Computed values

rev-vdW-DF2 predicts that an ordered monolayer of the thiol C11H24OS (R-SH → RS* + ½ H2, R = 11-hydroxyundecyl) on clean Ni(111) (3.85 molecules per nm², 1 per cell) (remark: this kind of calculation missed its lab check; such tilts were far too large) has an angle between the chain axis and the surface normal of 52 °. rev-vdW-DF2 gives an ordered monolayer of the amine C4H11N (R-NH2 → RNH2*, R = butyl) on unmodified TiN (100) surface (3.74 molecules per nm², 1 per cell) (remark: this kind of calculation missed its lab check; such tilts were far too large) an angle between the chain axis and the surface normal of 65 °. rev-vdW-DF2 gives an ordered monolayer of the carboxylic acid C12H24O3 (R-COOH → RCOO* + ½ H2, R = 11-hydroxyundecyl) on bare Ta(110) (4.35 molecules per nm², 1 per cell) (remark: this kind of calculation missed its lab check; such tilts were far too large; a carboxylate has bent over, and binds through its carbon too) an angle between the chain axis and the surface normal of 38 °. rev-vdW-DF2 predicts that an ordered monolayer of the amine C10H6F17N (R-NH2 → RNH2*, R = 1H,1H,2H,2H-perfluorodecyl) on bare Ti(0001) (2.25 molecules per nm², 1 per cell) (remark: this kind of calculation missed its lab check; r2SCAN+rVV10's magnetism here may be an artefact; such tilts were far too large; without spin, though the layer may be magnetic) has an angle between the chain axis and the surface normal of 56 °. rev-vdW-DF2 gives an ordered monolayer of the carboxylic acid C9H18O2 (R-COOH → RCOO* + H*, R = octyl, H* on a surface anion) on pristine (1-102) face of the α polymorph of Al2O3 (4.11 molecules per nm², 1 per cell) (remark: this kind of calculation missed its lab check; such tilts were far too large) an angle between the chain axis and the surface normal of 46 °. rev-vdW-DF2 predicts that an ordered monolayer of the carboxylic acid C19H38O2 (R-COOH → RCOO* + H*, R = octadecyl, H* on a surface anion) on bare rutile SnO2(110) (2.33 molecules per nm², 1 per cell) (remark: this kind of calculation missed its lab check; sensitive to the slab's thickness; such tilts were far too large) has an angle between the chain axis and the surface normal of 66 °. rev-vdW-DF2 predicts that an ordered monolayer of the amine C8H19N (R-NH2 → RNH2*, R = octyl) on clean Ag(111) (4.63 molecules per nm², 1 per cell) (remark: this kind of calculation missed its lab check; such tilts were far too large) has an angle between the chain axis and the surface normal of 36 °. rev-vdW-DF2 gives an ordered monolayer of the amine C4H11N (R-NH2 → RNH2*, R = butyl) on unmodified MgO (100) surface (3.79 molecules per nm², 1 per cell) (remark: this kind of calculation missed its lab check; such tilts were far too large) an angle between the chain axis and the surface normal of 60 °. rev-vdW-DF2 predicts that an ordered monolayer of the sulfonic acid C8H18O3S (R-SO3H → RSO3* + H*, R = octyl, H* on a surface anion) on clean β-Ga2O3(010) (1.46 molecules per nm², 1 per cell) (remark: this kind of calculation missed its lab check; such tilts were far too large) has an angle between the chain axis and the surface normal of 90 °. rev-vdW-DF2 gives an ordered monolayer of the sulfonic acid C10H5F17O3S (R-SO3H → RSO3* + ½ H2, R = 1H,1H,2H,2H-perfluorodecyl) on unmodified RuAl (110) surface (2.66 molecules per nm², 1 per cell) (remark: this kind of calculation missed its lab check; r2SCAN+rVV10's magnetism here may be an artefact; such tilts were far too large) an angle between the chain axis and the surface normal of 51 °. rev-vdW-DF2 predicts that an ordered monolayer of the amine C10H6F17N (R-NH2 → RNH2*, R = 1H,1H,2H,2H-perfluorodecyl) on clean Co(0001) (2.72 molecules per nm², 1 per cell) (remark: this kind of calculation missed its lab check; such tilts were far too large) has an angle between the chain axis and the surface normal of 48 °. rev-vdW-DF2 predicts that an ordered monolayer of the phosphonic acid C6H2F5O3P (R-PO(OH)2 → RPO3H* + ½ H2, R = pentafluorophenyl) on bare Pt(111) (3 molecules per nm², 1 per cell) (remark: this kind of calculation missed its lab check; such tilts were far too large) has an angle between the chain axis and the surface normal of 27 °.